Computed values

| Compound | Space group | Functional | ΔHf [eV atom⁻¹] | experimental value |
|---|---|---|---|---|
| Na2TaH6 | P-62m, no. 189 | r²SCAN | -0.2 | - |
| Fe2O(PO4) | C2/c, no. 15 | r2SCAN+U | -2.1 | - |
| Cs4BaSr3Sb3AsO12 | R3 | r²SCAN | -2.1 | - |
| K2BaNi3O6 | P-1, no. 2 | r2SCAN+U | -1.5 | - |
| In2WN4 | Fd-3m, no. 227 | r²SCAN | -0.2 | - |
| CrTe | R-3m | r²SCAN | -0.4 | - |
| ZrBeBC | P-3m1, no. 164 | r²SCAN | -0.7 | - |
| molybdenum dioxide | I4/m, no. 87 | r2SCAN+U | -1.9 | MoO2 (monoclinic, P21/c): formation enthalpy = -2.031 eV/atom (298 K) |